[LAK] LuB12 (space group #225), cell and coordinates from the r²SCAN meta-GGA: Sharvin conductance per unit area through the (001) plane = 0.363 ×10¹⁵ S/m², Sharvin conductance per unit area through the (110) plane = 0.413 ×10¹⁵ S/m², Sharvin conductance per unit area through the (111) plane = 0.423 ×10¹⁵ S/m²
[r2SCAN] hcp Re (space group P63/mmc) (remark: not checked against measurements; the lattice has imaginary phonons at 295 K in one or more functionals): Sharvin conductance per unit area through the (0001) plane = 1.51 ×10¹⁵ S/m², Sharvin conductance per unit area through the (10-10) plane = 1.11 ×10¹⁵ S/m², Sharvin conductance per unit area through the (11-20) plane = 1.11 ×10¹⁵ S/m², Sharvin conductance per unit area through the (10-11) plane = 1.21 ×10¹⁵ S/m², orientation-averaged ballistic conductance per unit area = 1.24 ×10¹⁵ S/m²
[PBEsol] Ca3Al2Ge2 (space group Immm), r2SCAN structure, axes a < b < c: Sharvin conductance per unit area through the (111) plane = 0.254 ×10¹⁵ S/m²
[r2SCAN] AuGa2 (space group #225), cell and coordinates from the r²SCAN meta-GGA: Sharvin conductance per unit area through the (001) plane = 0.695 ×10¹⁵ S/m², Sharvin conductance per unit area through the (110) plane = 0.707 ×10¹⁵ S/m², Sharvin conductance per unit area through the (111) plane = 0.733 ×10¹⁵ S/m²
[TASK] YNi4Si (space group #65), in the setting with a < b (remark: not checked against measurements): Sharvin conductance per unit area through the (001) plane = 0.676 ×10¹⁵ S/m², Sharvin conductance per unit area through the (100) plane = 0.582 ×10¹⁵ S/m², Sharvin conductance per unit area through the (010) plane = 0.724 ×10¹⁵ S/m², Sharvin conductance per unit area through the (110) plane = 0.610 ×10¹⁵ S/m², Sharvin conductance per unit area through the (101) plane = 0.645 ×10¹⁵ S/m², Sharvin conductance per unit area through the (011) plane = 0.715 ×10¹⁵ S/m²
[LAK] TlMo6Se8 (space group #148), cell and coordinates from the r²SCAN meta-GGA: Sharvin conductance per unit area through the (0001) plane = 0.159 ×10¹⁵ S/m², Sharvin conductance per unit area through the (10-10) plane = 0.144 ×10¹⁵ S/m², Sharvin conductance per unit area through the (11-20) plane = 0.143 ×10¹⁵ S/m², Sharvin conductance per unit area through the (10-11) plane = 0.145 ×10¹⁵ S/m²
[r2SCAN + SOC] cubic perovskite SrNbO3 (space group #221), cell and coordinates from the r²SCAN meta-GGA: Sharvin conductance per unit area through the (001) plane = 0.450 ×10¹⁵ S/m², Sharvin conductance per unit area through the (110) plane = 0.511 ×10¹⁵ S/m², Sharvin conductance per unit area through the (111) plane = 0.530 ×10¹⁵ S/m²
[r2SCAN + SOC] CaNiIn4 (space group #63), relaxed using the r2SCAN functional, a the shortest axis and b the longest: Sharvin conductance per unit area through the (001) plane = 0.435 ×10¹⁵ S/m², Sharvin conductance per unit area through the (100) plane = 0.543 ×10¹⁵ S/m², Sharvin conductance per unit area through the (010) plane = 0.372 ×10¹⁵ S/m², Sharvin conductance per unit area through the (110) plane = 0.536 ×10¹⁵ S/m², Sharvin conductance per unit area through the (101) plane = 0.516 ×10¹⁵ S/m², Sharvin conductance per unit area through the (011) plane = 0.442 ×10¹⁵ S/m²
[LAK] Zr5Rh2In4 (space group #55), r2SCAN-relaxed structure, c < a < b: Sharvin conductance per unit area through the (111) plane = 0.330 ×10¹⁵ S/m²
[LAK] SrZn5 (space group #191), cell and coordinates from the r²SCAN meta-GGA: Sharvin conductance per unit area through the (0001) plane = 0.562 ×10¹⁵ S/m², Sharvin conductance per unit area through the (10-10) plane = 0.532 ×10¹⁵ S/m², Sharvin conductance per unit area through the (11-20) plane = 0.560 ×10¹⁵ S/m², Sharvin conductance per unit area through the (10-11) plane = 0.630 ×10¹⁵ S/m²
[HSE06] LuCoGe2 (space group #63), relaxed using the r2SCAN functional, a the shortest axis and b the longest: Sharvin conductance per unit area through the (001) plane = 0.728 ×10¹⁵ S/m², Sharvin conductance per unit area through the (100) plane = 0.603 ×10¹⁵ S/m², Sharvin conductance per unit area through the (010) plane = 0.289 ×10¹⁵ S/m², Sharvin conductance per unit area through the (110) plane = 0.593 ×10¹⁵ S/m², Sharvin conductance per unit area through the (101) plane = 0.670 ×10¹⁵ S/m², Sharvin conductance per unit area through the (011) plane = 0.711 ×10¹⁵ S/m²
[HSE06] B82-Zr2Al, cell and coordinates from the r²SCAN meta-GGA: Sharvin conductance per unit area through the (0001) plane = 0.671 ×10¹⁵ S/m², Sharvin conductance per unit area through the (10-10) plane = 0.492 ×10¹⁵ S/m², Sharvin conductance per unit area through the (11-20) plane = 0.495 ×10¹⁵ S/m², Sharvin conductance per unit area through the (10-11) plane = 0.573 ×10¹⁵ S/m²
[r2SCAN + SOC] LuIrGe (space group #62), r²SCAN meta-GGA geometry, axes labelled c, a, b from longest to shortest: Sharvin conductance per unit area through the (001) plane = 0.193 ×10¹⁵ S/m², Sharvin conductance per unit area through the (100) plane = 0.161 ×10¹⁵ S/m², Sharvin conductance per unit area through the (010) plane = 0.218 ×10¹⁵ S/m², Sharvin conductance per unit area through the (110) plane = 0.206 ×10¹⁵ S/m², Sharvin conductance per unit area through the (101) plane = 0.190 ×10¹⁵ S/m², Sharvin conductance per unit area through the (011) plane = 0.225 ×10¹⁵ S/m²
[HSE06] Ni3Sb (space group #59), relaxed using the r2SCAN functional, a the shortest axis and b the longest: Sharvin conductance per unit area through the (111) plane = 0.908 ×10¹⁵ S/m²
[r2SCAN] Os (space group P63/mmc) (remark: not checked against measurements): Sharvin conductance per unit area through the (0001) plane = 1.43 ×10¹⁵ S/m², Sharvin conductance per unit area through the (10-10) plane = 1.12 ×10¹⁵ S/m², Sharvin conductance per unit area through the (11-20) plane = 1.17 ×10¹⁵ S/m², Sharvin conductance per unit area through the (10-11) plane = 1.33 ×10¹⁵ S/m², orientation-averaged ballistic conductance per unit area = 1.34 ×10¹⁵ S/m²
[LAK] LaPd (space group #63) (remark: not checked against measurements): Sharvin conductance per unit area through the (001) plane = 0.713 ×10¹⁵ S/m², Sharvin conductance per unit area through the (100) plane = 0.543 ×10¹⁵ S/m², Sharvin conductance per unit area through the (010) plane = 0.488 ×10¹⁵ S/m², Sharvin conductance per unit area through the (110) plane = 0.556 ×10¹⁵ S/m², Sharvin conductance per unit area through the (101) plane = 0.669 ×10¹⁵ S/m², Sharvin conductance per unit area through the (011) plane = 0.678 ×10¹⁵ S/m²
[r2SCAN] CaPd2Ge2 (space group #139), cell and coordinates from the r²SCAN meta-GGA: Sharvin conductance per unit area through the (001) plane = 0.628 ×10¹⁵ S/m², Sharvin conductance per unit area through the (100) plane = 0.673 ×10¹⁵ S/m², Sharvin conductance per unit area through the (110) plane = 0.662 ×10¹⁵ S/m², Sharvin conductance per unit area through the (101) plane = 0.679 ×10¹⁵ S/m², Sharvin conductance per unit area through the (111) plane = 0.676 ×10¹⁵ S/m²
[RPBE] CrB-type ScSi (space group Cmcm) (remark: not checked against measurements): Sharvin conductance per unit area through the (111) plane = 0.600 ×10¹⁵ S/m², orientation-averaged ballistic conductance per unit area = 0.495 ×10¹⁵ S/m²
[HSE06] SrRu2P2 (space group #139), cell and coordinates from the r²SCAN meta-GGA: Sharvin conductance per unit area through the (001) plane = 0.282 ×10¹⁵ S/m², Sharvin conductance per unit area through the (100) plane = 0.330 ×10¹⁵ S/m², Sharvin conductance per unit area through the (110) plane = 0.328 ×10¹⁵ S/m², Sharvin conductance per unit area through the (101) plane = 0.340 ×10¹⁵ S/m², Sharvin conductance per unit area through the (111) plane = 0.332 ×10¹⁵ S/m²
[HSE06] CuS2 (space group #58), r2SCAN-relaxed structure, c < a < b: Sharvin conductance per unit area through the (111) plane = 0.619 ×10¹⁵ S/m²
[r2SCAN] La2Au (space group Pnma), r2SCAN structure, axes b < a < c: Sharvin conductance per unit area through the (111) plane = 0.396 ×10¹⁵ S/m²
[r2SCAN + SOC] LuPd2Si (space group #62), r2SCAN-relaxed structure, c < b < a: Sharvin conductance per unit area through the (111) plane = 0.244 ×10¹⁵ S/m²
[PBEsol] LuNi4B (space group #191) (remark: not checked against measurements): Sharvin conductance per unit area through the (0001) plane = 0.666 ×10¹⁵ S/m², Sharvin conductance per unit area through the (10-10) plane = 0.373 ×10¹⁵ S/m², Sharvin conductance per unit area through the (11-20) plane = 0.375 ×10¹⁵ S/m², Sharvin conductance per unit area through the (10-11) plane = 0.515 ×10¹⁵ S/m², orientation-averaged ballistic conductance per unit area = 0.511 ×10¹⁵ S/m²
[r2SCAN] AuTlSb (space group #33), r2SCAN-relaxed structure, c < a < b (remark: without dispersion, so weakly bound layers or chains may lie too far apart): Sharvin conductance per unit area through the (111) plane = 0.103 ×10¹⁵ S/m²
[r2SCAN] Ca3Ga5 (space group #63), r²SCAN geometry, a < b < c setting: Sharvin conductance per unit area through the (001) plane = 0.185 ×10¹⁵ S/m², Sharvin conductance per unit area through the (100) plane = 0.337 ×10¹⁵ S/m², Sharvin conductance per unit area through the (010) plane = 0.152 ×10¹⁵ S/m², Sharvin conductance per unit area through the (110) plane = 0.315 ×10¹⁵ S/m², Sharvin conductance per unit area through the (101) plane = 0.328 ×10¹⁵ S/m², Sharvin conductance per unit area through the (011) plane = 0.166 ×10¹⁵ S/m²
[r2SCAN + SOC] BaZn2Si2 (space group #139), cell and coordinates from the r²SCAN meta-GGA: Sharvin conductance per unit area through the (001) plane = 0.209 ×10¹⁵ S/m², Sharvin conductance per unit area through the (100) plane = 0.287 ×10¹⁵ S/m², Sharvin conductance per unit area through the (110) plane = 0.268 ×10¹⁵ S/m², Sharvin conductance per unit area through the (101) plane = 0.278 ×10¹⁵ S/m², Sharvin conductance per unit area through the (111) plane = 0.267 ×10¹⁵ S/m²
[r2SCAN] Pt5SiSb (space group #123), cell and coordinates from the r²SCAN meta-GGA: Sharvin conductance per unit area through the (001) plane = 0.541 ×10¹⁵ S/m², Sharvin conductance per unit area through the (100) plane = 0.370 ×10¹⁵ S/m², Sharvin conductance per unit area through the (110) plane = 0.407 ×10¹⁵ S/m², Sharvin conductance per unit area through the (101) plane = 0.440 ×10¹⁵ S/m², Sharvin conductance per unit area through the (111) plane = 0.427 ×10¹⁵ S/m²
[HSE06] L12 HfRh3 (remark: not checked against measurements): Sharvin conductance per unit area through the (001) plane = 0.884 ×10¹⁵ S/m², Sharvin conductance per unit area through the (110) plane = 0.922 ×10¹⁵ S/m², Sharvin conductance per unit area through the (111) plane = 0.960 ×10¹⁵ S/m², orientation-averaged ballistic conductance per unit area = 0.930 ×10¹⁵ S/m²
[HSE06] Al6Re (space group #63) (remark: not checked against measurements): Sharvin conductance per unit area through the (111) plane = 0.246 ×10¹⁵ S/m², orientation-averaged ballistic conductance per unit area = 0.251 ×10¹⁵ S/m²
[HSE06] LaPt4Ge12 (space group #204), cell and coordinates from the r²SCAN meta-GGA: Sharvin conductance per unit area through the (001) plane = 0.429 ×10¹⁵ S/m², Sharvin conductance per unit area through the (110) plane = 0.444 ×10¹⁵ S/m², Sharvin conductance per unit area through the (111) plane = 0.448 ×10¹⁵ S/m²
[PBEsol] Ta2Co (space group #140), cell and coordinates from the r²SCAN meta-GGA: Sharvin conductance per unit area through the (001) plane = 0.599 ×10¹⁵ S/m², Sharvin conductance per unit area through the (100) plane = 0.593 ×10¹⁵ S/m², Sharvin conductance per unit area through the (110) plane = 0.593 ×10¹⁵ S/m², Sharvin conductance per unit area through the (101) plane = 0.604 ×10¹⁵ S/m², Sharvin conductance per unit area through the (111) plane = 0.616 ×10¹⁵ S/m²
[r2SCAN + SOC] LuNiGa (space group #62), r²SCAN meta-GGA geometry, axes labelled c, a, b from longest to shortest: Sharvin conductance per unit area through the (111) plane = 0.551 ×10¹⁵ S/m²